monoclinic HfO2 [P21/c], Si on Hf's site next to Sn on Hf's site, charge -1, spin 1/2, about C1 symmetry, nucleus: O with 3 Hf at 2.14 to 2.27 Å and 1 Sn at 2.33 Å, 2.33 Å from the atom with the most spin by DD-PBE0 on HSE06 geometries (remark: this charge is never the stable one) → isotropic ¹⁷O hyperfine coupling a -71.2 MHz, axial ¹⁷O hyperfine coupling b (A∥ = a + 2b) -14.0 MHz, quadrupole coupling eQVzz/h of ¹⁷O 1.12 MHz, net spin on the atom (in its Voronoi cell) 0.102 electrons